At the r2SCAN+rVV10 level, isolated Ni atom on defective free-standing ML 1T-TiS2 (one V_S, upper S sublayer) (relaxed adsorption configuration, approached from below) shows a Bader partial charge of nickel of 0.13 e, a shortest Ni–S distance d_min of 2.09 Å and a shortest Ni–Ti distance d_min of 2.56 Å.